{"compound": "HfNb₃N₂", "space_group": "P4mm, #99", "system": "keeping the HfW₃N₂ lattice", "method": "r2SCAN", "elastic constant C33 [GPa]": 483.4, "elastic constant C44 [GPa]": 93.14, "Poisson's ratio (Hill average)": 0.326, "longitudinal speed of sound in a polycrystal [km/s]": 6.689, "transverse speed of sound in a polycrystal [km/s]": 3.400, "elastic Debye temperature [K]": 487.9}
{"compound": "In₂WBr₆", "space_group": "Fm3̄m, #225", "method": "r2SCAN", "formation energy [eV/atom]": -0.7}